DFT results

Q: What does r2SCAN meta-GGA give for O-site N with added H close to the a-Al2O3/a-InGaZnO4 interface (at a depth of 2.5 Å in amorphous InGaZnO4 from interface 1) (remark: one site in one model; includes a wider rearrangement of the stack; its depth differs with its charge; not checked against measurements)?
A: The binding energy (positive if bound) relative to a free H atom (Fermi level at mid-gap of amorphous InGaZnO4) is 4.07 eV.

Task: estimate the HISS result for Ge_Si+H near the a-SiO2/a-InGaZnO4 interface (model 2) (at a depth of 2.5 Å in amorphous SiO2 from interface 1) (remark: one site in one model; not checked against measurements).
Answer: binding energy (positive if bound) relative to a free H atom (Fermi level at the VBM of amorphous InGaZnO4) 5.61 eV, binding energy (positive if bound) relative to a free H atom (Fermi level at mid-gap of amorphous InGaZnO4) 3.84 eV and binding energy (positive if bound) relative to a free H atom (Fermi level at the CBM of amorphous InGaZnO4) 2.06 eV

Q: What does r2SCAN meta-GGA give for oxygen vacancy with incorporated hydrogen near the interface between amorphous Al2O3 and the amorphous InGa3Zn2O8 beneath it (at a depth of 0.7 Å in amorphous Al2O3 from interface 1) (remark: one site in one model; includes a wider rearrangement of the stack; not checked against measurements)?
A: The binding energy (positive if bound) relative to a free H atom (charge +1 before and after) is 4.20 eV.